First-principles data

Na₂CaSnBr₆ in R3, neutral Na vacancy (site 1 of 2), 30 atoms per supercell, pure elements as reference by r²SCAN -> defect formation energy 3.73 eV
Hf₂Ta₃VC₆ in C2/m, (1 0 0) slab, t_film = 9.4 Å by HSE -> computed VBM–CBM gap 0.00 eV